Relaxed structures from a DFT study of interstitial H near the interface of SiO2 on the polar faces of Al0.25Ga0.75N

They can include metastable forms and reference structures, such as a clean host or a free molecule. Learned potentials proposed many of the starting structures, and made any amorphous part.

A periodic cell (Al40Ga118H13N150O146Si66, charge -1), relaxed in HSE06:
533
Lattice="11.0371 11.4701 0 -11.9201 11.4701 0 0.8757 -0.6175 24.9292" pbc="T T T"
N -2.98 7.175 0.449
N -9.183 8.845 0.452
N 2.31 8.841 0.473
N -3.416 18.654 0.486
N -6.861 11.066 0.593
N 4.619 11.057 0.596
N -2.073 4.166 0.679
N 3.3 5.719 0.72
N 0.171 6.454 0.701
N -6.062 7.932 0.682
N 5.433 7.926 0.695
N -2.525 15.624 0.69
N 2.844 17.188 0.719
N -0.286 17.916 0.703
N 1.034 3.399 0.848
N -0.727 9.565 0.843
N -3.699 10.318 0.841
N 7.781 10.311 0.839
N -5.678 16.362 0.751
N 5.796 16.37 0.753
N -1.167 21.036 0.843
N -1.112 1.147 0.93
N -10.045 11.888 0.873
N 1.438 11.889 0.874
N -1.555 12.599 0.936
N -4.701 13.372 0.88
N 6.778 13.375 0.872
N 0.58 14.86 0.854
N -7.79 14.167 0.964
N 3.678 14.165 0.97
Ga -3.449 5.419 1.236
Ga -1.189 7.713 1.217
Ga -7.39 9.302 1.214
Ga 4.1 9.293 1.23
Ga -1.628 19.186 1.232
Ga -0.323 4.707 1.331
Ga 1.926 7.034 1.277
Ga -4.257 8.504 1.282
Ga 7.223 8.506 1.31
Al -10.433 10.071 1.281
Al 1.046 10.069 1.283
Ga 6.351 11.552 1.343
Ga -8.182 12.321 1.319
Ga 3.295 12.314 1.323
Ga -0.775 16.169 1.337
Ga -3.892 16.88 1.251
Ga 1.471 18.506 1.262
Ga -2.474 2.403 1.399
Ga 2.786 3.978 1.426
Al 5.021 6.171 1.382
Al -1.999 10.851 1.438
Al 9.482 10.861 1.422
Ga -5.131 11.551 1.353
Ga -2.914 13.859 1.412
Ga 2.33 15.446 1.426
Al 4.567 17.646 1.371
Al 0.587 1.662 1.457
Al 0.143 13.12 1.465
Ga -6.015 14.64 1.51
Ga 5.458 14.641 1.492
N -3.461 5.452 3.223
N -1.22 7.719 3.197
N -4.335 8.482 3.235
N -7.39 9.23 3.211
N 4.093 9.22 3.22
N 1.084 9.979 3.199
N -3.902 16.916 3.239
N 1.51 18.485 3.245
N -1.663 19.19 3.206
N 0.644 21.458 3.198
N 0.614 1.649 3.318
N -0.321 4.693 3.272
N 4.994 6.215 3.278
N 1.962 7.012 3.256
N 7.144 8.479 3.252
N -2.05 10.788 3.309
N 9.428 10.797 3.295
N -5.161 11.557 3.302
N 6.313 11.553 3.288
N -8.209 12.329 3.291
N 3.263 12.315 3.289
N 0.166 13.106 3.327
N 8.514 13.878 3.337
N -0.772 16.158 3.281
N 4.542 17.69 3.266
N 2.796 4.001 3.355
N -2.962 13.87 3.354
N -6.026 14.675 3.42
N 5.445 14.673 3.401
N 2.34 15.467 3.356
Al -6.072 7.99 3.845
Ga -1.158 20.971 3.847
Ga 1.019 3.444 3.938
Ga -2.103 4.213 3.903
Al 3.25 5.747 3.913
Ga 0.15 6.484 3.865
Ga -2.982 7.223 3.874
Al 5.406 7.983 3.869
Al 2.366 8.759 3.883
Ga -0.712 9.495 3.863
Ga -3.835 10.269 3.907
Ga 7.641 10.271 3.899
Ga -6.922 11.021 3.913
Ga 4.556 11.013 3.915
Ga -9.987 11.803 3.875
Ga 1.486 11.786 3.886
Ga -1.616 12.586 3.934
Ga 9.866 12.598 3.909
Ga 6.747 13.339 3.946
Ga 3.655 14.12 3.93
Ga 0.564 14.902 3.942
Ga -2.549 15.675 3.925
Al -5.617 16.445 3.928
Al 5.857 16.444 3.897
Al 2.796 17.219 3.895
Ga -0.298 17.948 3.865
Ga -3.425 18.687 3.887
Al 1.923 20.23 3.869
Ga -4.727 13.342 3.973
Ga -7.816 14.132 3.953
N -2.065 4.211 5.843
N 3.211 5.749 5.807
N 0.164 6.45 5.831
N -2.985 7.243 5.822
N -6.094 8.028 5.752
N 5.384 8.017 5.774
N 2.373 8.741 5.801
N -0.731 9.498 5.813
N 7.59 10.302 5.849
N -10.011 11.814 5.824
N 1.457 11.786 5.832
N 9.851 12.584 5.84
N -5.625 16.438 5.821
N 5.845 16.435 5.786
N 2.751 17.222 5.792
N -0.288 17.913 5.835
N -3.43 18.705 5.834
N 1.931 20.207 5.793
N -1.177 20.977 5.793
N 0.976 3.45 5.862
N -3.881 10.304 5.864
N -6.91 11.008 5.877
N 4.565 10.996 5.872
N -1.635 12.567 5.868
N -4.758 13.306 5.906
N 6.715 13.298 5.873
N -7.837 14.126 5.892
N 3.629 14.105 5.862
N 0.515 14.901 5.869
N -2.512 15.673 5.871
Al -0.322 4.696 6.43
Al 1.91 6.983 6.411
Ga -1.204 7.725 6.449
Al -7.367 9.251 6.429
Ga 9.393 10.783 6.412
Ga 8.502 13.863 6.421
Ga 5.413 14.641 6.448
Ga 2.303 15.419 6.433
Al -0.771 16.157 6.445
Al 1.449 18.45 6.401
Ga -1.653 19.202 6.434
Ga 0.581 21.498 6.429
Ga 0.582 1.64 6.455
Ga 2.75 3.968 6.482
Ga -3.435 5.457 6.473
Ga 4.978 6.241 6.52
Ga -4.333 8.501 6.473
Ga 7.143 8.5 6.482
Al 4.108 9.242 6.454
Ga 1.023 10.007 6.485
Ga -2.073 10.763 6.453
Al 6.288 11.547 6.463
Al -5.181 11.552 6.475
Ga -8.245 12.318 6.472
Ga 3.222 12.294 6.467
Ga 0.14 13.078 6.472
Ga -2.967 13.856 6.465
Ga -6.054 14.656 6.499
Ga -3.873 16.925 6.518
Ga 4.531 17.716 6.462
N -0.336 4.663 8.299
N 1.917 6.966 8.288
N -7.345 9.226 8.341
N 9.383 10.772 8.34
N 8.478 13.845 8.332
N -0.781 16.127 8.326
N 1.437 18.437 8.301
N 0.598 1.606 8.399
N 2.764 3.928 8.42
N -3.505 5.425 8.41
N -1.248 7.722 8.392
N -4.385 8.469 8.431
N 7.102 8.472 8.438
N 4.137 9.213 8.357
N -2.075 10.733 8.395
N -5.195 11.567 8.366
N 6.269 11.565 8.35
N 3.177 12.33 8.412
N -8.283 12.359 8.431
N 0.162 13.03 8.413
N -2.977 13.832 8.385
N 5.359 14.667 8.389
N 2.319 15.376 8.362
N 4.559 17.715 8.44
N -1.693 19.222 8.374
N 0.574 21.558 8.399
N 5.022 6.235 8.504
N 1.004 10.051 8.473
N -6.094 14.688 8.453
N -3.924 16.897 8.467
Ga 0.139 6.447 8.919
Ga 9.812 12.575 8.931
Al 3.615 14.12 8.914
Ga -0.371 17.924 8.919
Ga 1.902 20.226 8.894
Ga -2.108 4.16 8.957
Ga 2.362 8.717 8.987
Ga -3.866 10.266 8.995
Ga 7.606 10.277 8.974
Ga -6.948 11.028 9.003
Ga 4.514 11.018 9.02
Al 1.468 11.82 9.039
Al -10.024 11.853 8.968
Ga -1.649 12.539 8.986
Ga -4.754 13.365 9.032
Ga 6.71 13.366 8.985
Al -7.845 14.16 8.962
Ga 0.546 14.848 9.021
Ga -2.545 15.621 9.021
Al 5.806 16.395 9.047
Ga 2.778 17.146 8.988
Ga -1.225 20.995 9.003
Ga 0.971 3.426 9.062
Ga 3.217 5.713 9.097
Ga -3.023 7.204 9.064
Al -6.096 7.996 9.114
Al 5.393 8.001 9.147
Ga -0.782 9.458 9.093
Ga -3.454 18.696 9.095
Al -5.642 16.414 9.152
N 3.561 14.155 10.746
N -2.131 4.087 10.845
N 0.202 6.445 10.789
N 9.795 12.593 10.826
N -7.88 14.172 10.815
N -0.341 17.953 10.839
N 2.353 8.705 10.92
N -3.844 10.27 10.903
N 7.642 10.288 10.885
N -10.02 11.862 10.907
N -1.658 12.523 10.891
N 6.737 13.371 10.938
N -2.527 15.552 10.932
N 1.855 20.178 10.855
N 0.893 3.371 11.034
N 3.176 5.731 11.044
N -3.048 7.177 11.008
N -6.993 11.005 10.99
N 4.495 11.004 10.978
N 1.477 11.819 10.991
N -4.707 13.358 10.974
N 0.497 14.767 10.96
N 5.745 16.357 10.951
N 2.683 17.191 10.953
N -3.426 18.695 11.034
N -1.203 21.037 10.987
N -6.176 8.063 11.087
N 5.345 8.072 11.107
N -5.636 16.384 11.109
N -0.777 9.398 11.19
Al 1.373 18.427 11.158
Ga 0.59 21.528 11.329
Ga 1.044 9.987 11.377
Ga -8.217 12.413 11.35
Al 0.478 1.577 11.492
Ga 9.365 10.848 11.498
Ga -5.175 11.565 11.534
Ga 6.29 11.566 11.495
Ga 3.316 12.424 11.529
Al 0.065 13 11.547
Al -2.938 13.808 11.543
Al 8.501 13.85 11.492
Ga 5.293 14.526 11.507
Ga -0.766 16.133 11.516
Ga -0.44 4.75 11.555
Ga -3.463 5.331 11.567
Al 1.83 6.968 11.574
Ga -2.109 10.766 11.58
Ga -6.129 14.543 11.627
Ga 2.257 15.35 11.617
Ga 2.699 3.92 11.675
Ga -1.226 7.394 11.693
Ga -4.307 8.517 11.656
Ga 7.186 8.539 11.677
Al -7.555 9.307 11.678
Al 3.969 9.318 11.726
Ga -3.798 16.863 11.678
Ga 4.472 17.659 11.671
Ga -1.645 19.2 11.709
Ga 4.94 6.231 11.792
O -1.185 5.87 12.89
O 4.44 13.274 12.974
O 0.238 0.969 13.096
H 1.53 7.109 13.119
O -6.722 13.592 13.139
H 2.324 15.269 13.143
H 2.725 3.701 13.191
O -8.487 9.577 13.194
O -0.217 12.515 13.191
O -2.658 13.62 13.241
O 8.841 13.62 13.165
O -0.559 16.625 13.244
H -1.382 19.357 13.215
O -3.48 4.837 13.274
O 3.249 9.627 13.334
O -5.007 11.297 13.293
O 6.496 11.404 13.263
O -3.852 8.898 13.395
O 7.57 8.958 13.426
O -3.233 16.76 13.391
O 4.462 17.448 13.466
O 5.05 6.269 13.62
O 9.115 11.076 13.625
O -2.376 11.062 13.677
Si -1.64 12.6 13.944
Si 9.859 12.6 13.854
Si -3.931 10.37 14.026
Si 7.547 10.455 13.995
Si -1.843 16.737 14.198
Si -2.308 5.176 14.35
Si 4.584 13.369 14.612
O -0.972 4.232 14.745
Si -6.603 13.762 14.749
Si -8.284 9.19 14.775
O 2.945 19.074 14.847
O -2.283 6.719 14.913
Si 3.341 9.126 14.886
O 5.901 14.261 14.88
Si 3.792 17.7 14.894
Si 4.239 6.329 15.009
O 3.176 7.542 15.002
O -5.503 14.965 14.954
O 3.25 5.057 15.122
O -6.946 9.974 15.157
O 3.199 13.995 15.157
O 2.672 16.566 15.229
O -1.801 18.067 15.163
O -0.845 1.612 15.344
O -1.746 15.516 15.25
O 4.857 9.418 15.351
O 4.752 11.986 15.396
O -8.085 14.039 15.355
O -1.334 12.966 15.486
O 1.263 3.243 15.598
O -4.392 10.46 15.577
O 7.133 10.634 15.554
O -6.103 12.475 15.575
Si -0.351 3.13 15.744
O -3.253 4.586 15.657
O 0.71 14.706 15.709
Si 2.792 3.702 15.844
O -9.506 9.517 15.802
Si 2.27 15.123 15.835
Si -5.919 10.922 15.945
H -0.127 7.451 15.964
O 2.27 9.734 15.969
Si 5.557 10.716 15.977
Si -0.853 14.441 16.027
O -4.074 17.093 16.003
O -6.13 6.362 16.079
Si 6.756 14.934 16.079
Si -1.568 7.316 16.198
Si -4.714 15.586 16.218
Si -2.893 18.211 16.327
O 5.191 6.501 16.352
O -2.234 8.789 16.465
O 8.736 8.345 16.567
O -0.895 21.179 16.708
O -0.106 10.216 16.861
O -3.691 14.51 16.852
O 7.62 13.862 16.955
O 5.659 15.55 17.107
Si 0.646 20.875 17.162
O -0.855 3.238 17.283
Si 1.355 9.644 17.308
O 2.935 3.967 17.414
Si -5.649 5.632 17.45
Si 9.579 9.455 17.421
Si -1.586 9.882 17.44
O 2.575 15.193 17.404
O -5.836 15.768 17.374
O -1.758 6.398 17.523
O -6.278 10.665 17.484
O 5.313 10.655 17.553
O -1.231 14.547 17.613
Si 5.713 5.825 17.746
O 8.731 10.803 17.761
O -2.585 11.114 17.767
O -2.334 17.766 17.78
O 0.733 19.427 17.938
Si -2.27 2.893 18.007
O 1.293 8.149 18.005
O -4.338 6.275 18.168
O -9.865 10.548 18.209
Si -2.762 14.547 18.184
O 1.876 10.667 18.467
O 4.144 17.123 18.485
Si -2.82 5.863 18.607
O 7.028 6.417 18.55
Si 2.888 16.122 18.669
O -2.716 4.251 18.785
Si 3.225 4.73 18.783
O 4.489 5.747 18.783
O -1.3 9.217 18.887
O -1.919 20.412 18.905
Si -6.307 11.064 19.038
O 8.893 13.121 19.044
O 1.607 17.066 18.967
Si -3.377 17.396 18.964
O 1.981 5.715 19.106
Si 5.222 11.133 19.081
Si 8.279 11.624 19.115
O -2.999 13.28 19.134
O -3.215 15.794 19.12
Si -3.237 11.698 19.154
O -7.184 12.427 19.212
O 4.254 12.433 19.221
Si 1.084 18.558 19.285
Si 1.542 7.252 19.362
O -4.779 11.382 19.396
O 6.707 11.653 19.41
Si -10.064 11.152 19.708
O 3.55 3.5 19.777
O 3.251 15.025 19.79
O 2.27 1.236 19.856
O -6.862 9.764 19.86
O 4.726 9.812 19.926
Si 1.55 11.248 19.947
O -2.416 6.563 20.026
O 2.277 19.355 20.027
O 2.722 8.037 20.142
O 11.367 10.924 20.136
O 1.853 12.83 20.059
Si -8.186 13.394 20.065
Si 3.359 13.457 20.122
Si 10.156 9.871 20.23
O 0.215 7.05 20.292
Si -1.268 9.989 20.306
O -2.893 18.109 20.324
O -0.195 18.309 20.285
O 8.867 10.808 20.395
O 0.056 10.896 20.419
O -2.489 11.021 20.417
Si -8.088 9.166 20.74
Si 3.503 9.264 20.848
O -9.175 10.359 20.798
Si -1.251 7.186 20.959
O 2.516 10.532 21.023
Si -1.563 18.631 21.087
O -1.411 8.761 21.322
O -1.577 20.226 21.366
O -7.559 13.432 21.551
O 4.05 13.497 21.572
O -6.122 11.253 22.112
O 5.398 11.263 22.142
O -7.797 8.705 22.279
O -1.44 6.467 22.441
O 3.778 8.739 22.374
Si -6.669 12.66 22.626
O -1.729 17.944 22.586
Si 4.86 12.67 22.66
O 5.388 4.218 23.226
O 1.638 7.318 23.235
O -5.316 8.648 23.172
O 6.247 8.637 23.183
O 4.928 15.684 23.242
O 1.151 18.782 23.242
O 0.002 4.341 23.29
O 2.79 4.707 23.341
O -0.42 15.732 23.304
O 2.324 16.175 23.342
O -1.25 1.962 23.363
O -2.682 4.152 23.396
O -4.09 6.265 23.38
O -5.477 13.422 23.419
O -1.712 13.384 23.393
O -3.122 15.575 23.382
O -4.469 17.741 23.402
O 1.555 0.891 23.516
O 8.813 8.346 23.528
Ga -5.456 10.385 23.536
O 1.113 12.347 23.517
O 6.04 13.433 23.471
O 4.233 18.094 23.546
O 4.72 6.621 23.552
Si -2.522 6.738 23.618
O -2.734 8.329 23.56
Si 2.748 8.4 23.594
O -1.138 10.349 23.631
Ga 6.035 10.364 23.554
O -3.711 10.908 23.582
O 7.776 10.918 23.597
Si 2.274 19.864 23.559
Ga 1.239 5.59 23.678
O -9.475 9.87 23.683
O 2.005 9.86 23.713
O 10.349 10.381 23.652
O -7.791 12.131 23.749
O 3.693 12.141 23.742
Ga -4.88 15.197 23.736
Ga 6.594 15.226 23.742
Ga 0.761 17.044 23.676
Si -2.912 18.232 23.666
Si -1.253 3.5 23.794
Si 4.236 5.089 23.848
Si -5.33 7.243 23.837
Si 6.194 7.234 23.849
Si -1.701 14.927 23.803
Si 3.769 16.556 23.847
Ga -0.195 0.625 23.88
Ga -0.633 12.06 23.885
Si -2.61 9.852 24
Si 8.881 9.863 24.003
Si -9.202 11.42 24.044
Si 2.287 11.419 24.041
H 1.942 2.755 24.754
H 0.096 9.057 24.754
H -3.867 12.727 24.786
H 7.6 12.734 24.778
H 1.481 14.218 24.76
H -0.342 20.518 24.753
H -6.809 13.586 24.883
H 4.649 13.588 24.889
